DFT results

[r2SCAN+rVV10] AgRb2AsS4 (space group No. 2): average second-order on-site IFC of Rb atoms = 29 N/m, average second-order on-site IFC of Ag atoms = 51 N/m, average second-order on-site IFC of As atoms = 313 N/m, average second-order on-site IFC of S atoms = 116 N/m
[r2SCAN+U] TiMnBa2O6 (space group No. 166): average second-order on-site IFC of Ba atoms = 111 N/m, average second-order on-site IFC of Mn atoms = 422 N/m, average second-order on-site IFC of Ti atoms = 321 N/m, average second-order on-site IFC of O atoms = 175 N/m
[r2SCAN] MgTeO4 (space group No. 13): average second-order on-site IFC of Mg atoms = 159 N/m, average second-order on-site IFC of Te atoms = 747 N/m, average second-order on-site IFC of O atoms = 259 N/m
[r2SCAN] ErAsTe (space group No. 62): average second-order on-site IFC of Er atoms = 111 N/m, average second-order on-site IFC of As atoms = 109 N/m, average second-order on-site IFC of Te atoms = 103 N/m